Calculated properties

Formula	Symmetry	Case	Theory	Remark	Result
monoclinic Ga2MnO4	#12	-	vdW-DF-cx	not the ground state	net spin moment 0.71 Bohr magnetons per atom
trigonal InTiHfN	#164	-	GGA-PBEsol	-	B0 152 GPa
orthorhombic SrLi2PH	#63	-	HSE	-	cell volume per atom 16.1 Å3/atom
Mg4Pt2PdAu	R-3m	-	r²SCAN	-	length of lattice vector a 4.489 Å; length of lattice vector c 22.02 Å
monoclinic HgCu2GeSe2Te2	#5	Cd at the Hg position, on 1 of 4 sublattice sites	PET-OMAD-S (machine-learned potential)	-	substitution energy -0.53 eV
hexagonal AuMgBa	#187	neutral C at an interstitial site, supercell of 24 atoms	GGA-PBEsol	-	density of electronic states g(E) within roughly 0.4 eV on either side of the Fermi level 0.649 states/eV per atom
cubic InNiRhZr	#216	Ag at the In position, on 1 of 8 sublattice sites	HSE	doubtful: it includes the strain energy of another functional's geometry	substitution energy 1.22 eV
GdPd2Ga3	P6/mmm	-	PET-OMat-S (machine-learned potential)	-	C44 49.73 GPa; ν (Hill average) 0.292; longitudinal wave velocity of the polycrystalline aggregate 4.333 km s⁻¹; polycrystalline transverse sound velocity 2.350 km s⁻¹; elastic Debye temperature θD 297.4 K
tetragonal ordered AlP0.25As0.75	#115	Be at the Al position (next to 4 As), on 1 of 16 sublattice sites	GGA-PBEsol	-	computed largest energy gap near the Fermi level 1.119 eV; computed HOMO-LUMO energy gap ΔEHL 0.000 eV
tetragonal ScYSe2	#123	Te at the Se position (next to 2 Sc and 4 Y), on 1 of 16 sublattice sites	AM05	-	density of electronic states g(E) within roughly 0.4 eV on either side of the Fermi level 0.629 states/eV per atom
monoclinic TiZrHf2Se8	#10	vanadium at the Hf position, on 1 of 6 sublattice sites	PBE0	-	maximum atom-resolved spin moment 1.859 μ_B
NbTiS2Se2	C2/m	-	r²SCAN	-	computed bandgap energy 0.00 eV
Fe2P2O7	C2/m	(010) surface, 4.0 Å film	HSE	-	maximum atom-resolved spin moment 3.558 μ_B
tetragonal CuPt2Co	#123	(110) surface plane, 5.7 Å thick layer	HSE	doubtful: the cells may be in different spin or electronic states, so their differences needn't come from the stated change	net spin moment 0.78 Bohr magnetons per atom
monoclinic CuAsO2	#5	-	MACE-MPA-0 (machine-learned potential)	-	modulus of rigidity (Hill average) 20.74 GPa; VRH-averaged elastic modulus E 55.68 GPa; ν (Hill average) 0.342; longitudinal wave velocity of the polycrystalline aggregate 4.426 km s⁻¹; polycrystalline transverse sound velocity 2.168 km s⁻¹; elastic Debye temperature θD 287.5 K
monoclinic Nb2AlScO8	#8	neutral Nb self-interstitial, supercell of 36 atoms	r²SCAN	-	maximum host-atom displacement 0.681 Å
Ca2Ir2GaSi	P4mm	neutral Ir-on-Ca antisite (8-fold site), 24-atom cell, from the pure elements	GGA-PBEsol	-	energy of formation 2.67 eV
orthorhombic AuPd2Ca3	#65	-	HSE	-	computed bandgap energy 0.00 eV
Ti2Fe3Sb2	R3m	(11-20) surface, 6.3 Å film	r²SCAN+rVV10	doubtful: the gap is so narrow that the bands may be crossed or inverted	computed Eg (direct) 0.115 eV
orthorhombic ScYSb2	#59	(001) surface plane, 8.4 Å thick layer	r²SCAN	-	electron work function 3.94 eV
cubic Ni8N	#225	(111) surface plane, 4.1 Å thick layer	HSE	doubtful: the cells may be in different spin or electronic states, so their differences needn't come from the stated change	electron work function 4.45 eV
monoclinic CdCu2SiSe3Te	#8	(010) surface plane, 4.1 Å thick layer	SOGGA	-	E_surf 0.42 J m⁻²
tetragonal CuAuNi2	#119	(100) surface plane, 7.3 Å thick layer	r²SCAN	doubtful	electron work function 4.83 eV
CaMgGe	P31m	neutral Mg vacancy, 27-atom cell	r²SCAN	-	average nearest-neighbor outward relaxation at the defect site -0.023 Å; maximum host-atom displacement 0.207 Å